Computed values

formula; symmetry; case; method; remark; substitutional energy [eV]
intermetallic Sr₂Pd₄CuSn₃; #115; platinum at the palladium position (site 1 of 3), 1 in every 16 substituted; DFT-PBEsol; -; -0.09
fluorite-type cobalt disilicide; -; germanium at the cobalt position, 1 in every 8 substituted; DFT-HSE06; -; 2.08
Hf3Zn3N; Fd-3m; Ta substituting for Hf, 1 in 12; r²SCAN+SOC; doubtful: it includes the strain energy of another functional's geometry; 0.62
M-type lutetium tantalate; #15; iridium at the lutetium position, 1 in every 4 substituted; r²SCAN+D3(BJ)-ATM; -; 10.65
L21 TiCu₂Al; -; rhenium at the copper position, 1 in every 16 substituted; r²SCAN+D3(BJ); -; 0.04
Ti5V3C2N2; Cm; B substituting for C (next to 3 Ti and 3 V), 1 in 4; DFT-PBEsol; -; 1.05
C15 TaV₂; -; antimony at the vanadium position, 1 in every 16 substituted; vdW-DF-cx; doubtful: it includes the strain energy of another functional's geometry; -0.32
Ca2Pd3AuSi4; P-4m2; Cu substituting for Au, 1 in 4; DFT-r2SCAN; -; 0.21
intermetallic LaAuCu₄; #216; cadmium at the gold position, 1 in every 4 substituted; PET-OMat-S (machine-learned potential); -; 0.47
ordered Sn₀.₂Ge₀.₈; #88; gallium at the tin position, 1 in every 6 substituted; DFT-HSE06; -; 0.16
titanium tantalum niobium carbide (Ti₂TaNbC₄); #47; boron at the carbon position (next to 2 Ta and 4 Ti), 1 in every 16 substituted; DFT-HSE06; -; 0.63
cubic rhenium trioxide; -; selenium at the oxygen position, 1 in every 24 substituted; DFT-PBEsol; doubtful; 4.57
barium strontium niobium oxide (Ba₃SrNb₂O₉); #164; tin at the niobium position, 1 in every 4 substituted; DFT-r2SCAN; -; 6.52
ZrSi2; C2/c; Sn substituting for Zr, 1 in 10; DFT-r2SCAN; -; 5.25
stannite copper cadmium tin sulfide; #121; arsenic at the tin position, 1 in every 4 substituted; r²SCAN+D3(BJ); -; 1.77
PbCdI4; C2/m; In substituting for Cd, 1 in 6; HSE06+D3(BJ); doubtful: the cell isn't fully relaxed; 0.84
intermetallic LaIn₂Sn; #123; strontium at the lanthanum position, 1 in every 8 substituted; DFT-HSE06; -; 1.08
sodium thallium arsenide (Na₂TlAs); #11; lithium at the sodium position (next to 4 As, 5 Na and 3 Tl), 1 in every 24 substituted; AM05; doubtful: it includes the strain energy of another functional's geometry; -0.24
PbSi2C3; P3m1; Ga substituting for Si (site 1 of 4), 1 in 12; DFT-PBEsol; -; 1.17
Cd2Hg2SSe3; Pm; Br substituting for S, 1 in 4; DFT (LDA); -; 0.08
NbW₂S₃Te₃; #8; selenium at the sulfur position (site 2 of 3), 1 in every 9 substituted; r²SCAN+rVV10+SOC; doubtful: it includes the strain energy of another functional's geometry; 0.53
intermetallic Pt₄Ni₃Al₂; #12; palladium at the platinum position (next to 4 Al, 4 Ni and 4 Pt), 1 in every 16 substituted; r²SCAN+rVV10; -; 0.17
Mg₃SSe₂; #9; chlorine at the sulfur position, 1 in every 6 substituted; DFT-PBEsol; doubtful; 1.31
Ba3Hf2BiO9; P-3; Sr substituting for Ba (site 2 of 2), 1 in 9; MACE-MPA-0 (machine-learned potential); -; 0.20